Simulation summary

[DFT (r2SCAN)] Na2TmWO4(PO4) (Ibca, orthorhombic): mean Bader charge (Na) = 0.91 e, mean Bader charge (Tm) = 2.29 e, mean Bader charge (W) = 2.94 e, mean Bader charge (P) = 3.88 e, mean Bader charge (O) = -1.37 e
[r²SCAN+rVV10] AuGeTe3 (C2/m, monoclinic): mean Bader charge (Au) = -0.22 e, mean Bader charge (Ge) = 0.37 e, mean Bader charge (Te) = -0.05 e
[r²SCAN+rVV10] Cs2Hg6S7 (P42nm, tetragonal): mean Bader charge (Cs) = 0.82 e, mean Bader charge (Hg) = 0.54 e, mean Bader charge (S) = -0.70 e
[r²SCAN+U] CaZnV2O6 (P-1, triclinic): mean Bader charge (Ca) = 1.63 e, mean Bader charge (Zn) = 1.34 e, mean Bader charge (V) = 2.15 e, mean Bader charge (O) = -1.21 e
[DFT (r2SCAN)] Ag2Ga (Cmc21, orthorhombic): mean Bader charge (Ag) = -0.12 e, mean Bader charge (Ga) = 0.25 e
[r²SCAN+rVV10] C12H28N6NiO6 (P-1): mean Bader charge (N) = -0.59 e, mean Bader charge (H) = 0.09 e, mean Bader charge (Ni) = 1.15 e, mean Bader charge (C) = 0.37 e, mean Bader charge (O) = -0.78 e
[DFT (r2SCAN)] YMnGa2 (Cmcm, orthorhombic): mean Bader charge (Y) = 1.59 e, mean Bader charge (Mn) = 0.06 e, mean Bader charge (Ga) = -0.82 e
[r²SCAN+U] Ba2NpI8 (C2/m, monoclinic): mean Bader charge (Ba) = 1.54 e, mean Bader charge (Np) = 1.93 e, mean Bader charge (I) = -0.63 e
[r²SCAN+rVV10] Cs2Y2SeS3 (P3m1): mean Bader charge (Cs) = 0.78 e, mean Bader charge (Y) = 2.03 e, mean Bader charge (Se) = -1.36 e, mean Bader charge (S) = -1.42 e
[DFT (r2SCAN)] ScAm(BO3)2 (R-3, rhombohedral): mean Bader charge (Sc) = 2.18 e, mean Bader charge (Am) = 2.22 e, mean Bader charge (B) = 2.41 e, mean Bader charge (O) = -1.54 e
[DFT (r2SCAN)] Ti4ZnGa5 (P4/m, tetragonal): mean Bader charge (Ti) = 1.06 e, mean Bader charge (Zn) = -0.67 e, mean Bader charge (Ga) = -0.71 e
[r²SCAN+rVV10] Sr2PtBr8 (C2/m, monoclinic): mean Bader charge (Sr) = 1.61 e, mean Bader charge (Pt) = 0.65 e, mean Bader charge (Br) = -0.48 e
[r²SCAN+rVV10] Tl3Er2SbS6 (C2/m, monoclinic): mean Bader charge (Tl) = 0.61 e, mean Bader charge (Er) = 1.95 e, mean Bader charge (Sb) = 1.31 e, mean Bader charge (S) = -1.17 e
[DFT (r2SCAN)] YGaTeO6 (P-31c, trigonal): mean Bader charge (Y) = 2.36 e, mean Bader charge (Ga) = 2.02 e, mean Bader charge (Te) = 3.46 e, mean Bader charge (O) = -1.31 e
[DFT (r2SCAN)] Hf2TaAlB8 (P6/mmm, hexagonal): mean Bader charge (Hf) = 1.64 e, mean Bader charge (Ta) = 1.55 e, mean Bader charge (Al) = 2.35 e, mean Bader charge (B) = -0.90 e
[DFT (r2SCAN)] Hf5ZrRu6 (Cmmm, orthorhombic): mean Bader charge (Hf) = 1.57 e, mean Bader charge (Zr) = 1.58 e, mean Bader charge (Ru) = -1.58 e